crystal & space group & system & functional & remark & result & expt. \\
\hline
CSi & Cmc21 & - & DFT-r2SCAN & - & theoretical electronic band gap 3.0 eV & CSi (phase not stated): band gap 2.3 eV (298 K, one of two polymorphs) \\
As2S7 & Imm2 & - & r²SCAN+rVV10 & - & net spin moment 0.0 Bohr magnetons per atom & - \\
HfGe (hafnium germanide) & P213 & - & DFT-r2SCAN & - & ΔH_f -0.5 eV per atom & - \\
CuIrO2 (copper iridium oxide) & R-3m & - & DFT-HSE06 & - & theoretical minimum direct band gap 2.98 eV & - \\
V3GaSi5 (vanadium gallium silicide) & P3121 & (21-30) surface & DFT-r2SCAN & - & specific surface energy 2.2 J/m² & - \\
Co4Cr4GaO16Sc3 & P2 & - & DFT-r2SCAN & - & bulk modulus K 184 GPa & - \\
Y2NiCrO6 (yttrium nickel chromium oxide) & P21/c & - & r²SCAN+U & - & density 5.85 g cm⁻³; energy relative to the most stable decomposition products 1 meV atom⁻¹ & - \\
AgHgVO4 (silver mercury vanadium oxide) & Imma & - & DFT-HSE06 & - & theoretical electronic band gap 2.1 eV & - \\
Cs7Zn12InSe16 (cesium zinc indium selenide) & P1 & (001) surface & r²SCAN+rVV10 & - & specific surface energy 0.4 J/m² & - \\
delafossite CuAlO2 & R-3m & - & DFT-r2SCAN & - & density 5.15 g cm⁻³; energy relative to the most stable decomposition products -28 meV atom⁻¹; cohesive energy 5.58 eV per atom & density 5.104 g/cm³ (rhombohedral, X-ray) \\
Tl2ThTe3 (thallium thorium telluride) & P63/mcm & - & r²SCAN+rVV10 & - & ΔH_f -0.9 eV per atom & - \\
SeTe3W2 & P3m1 & (10-12) surface & r²SCAN+rVV10 & perhaps lowered by a distortion & specific surface energy 0.9 J/m² & - \\
RbSrSb (rubidium strontium antimonide) & P4/nmm & - & r²SCAN+rVV10 & - & net spin moment 0.0 Bohr magnetons per atom & - \\
PrSi2 (praseodymium silicide) & I41/amd & elements: metals & DFT-r2SCAN & another defect is cheaper & minimum anti-site pair energy 4.82 eV & - \\
CuAu2V3O12 (copper gold vanadium oxide) & C2/c & - & r²SCAN+U & - & net spin moment 0.0 Bohr magnetons per atom & - \\
SrCa3Se4 (strontium calcium selenide) & P63mc & - & the study of doping limits (r²SCAN+rVV10, against HSE06's band edges) & - & depth of the n-type pinning level below the bottom of the conduction band -1.07 eV; p-type pinning level E_pin − E_VBM -0.50 eV; larger of the n-type and p-type doping limits -0.50 eV & - \\